Calculated properties

| Formula | Space group | System | Functional | Remark | ²⁹Si isotropic hf coupling (A_xx + A_yy + A_zz)/3 [MHz] | Anisotropic ²⁹Si hyperfine constant b (A∥ = a + 2b) [MHz] |
|---|---|---|---|---|---|---|
| 4H-silicon carbide | P6_3mc, #186 | pair made of carbon-site fluorine and silicon-site vanadium, 4H polytype, charge -1, spin 3/2, on the hexagonal site of Si and the quasi-cubic site of C, about Cs symmetry, nucleus: Si with 3 C at 1.86 to 1.93 Å, 2.77 Å from the atom with the most spin, mean of 2 alike | PBEsol on HSE06 geometries | the isotropic part lacks core polarization | -33.5 | -5.52 |